Formula, Functional, Activation energy from the adsorbed reactant [eV]
the reaction CH2C(CH2)NH* → CH2C(CH2)N* + H* on Cu(111), RPBE//rev-vdW-DF2, 1.69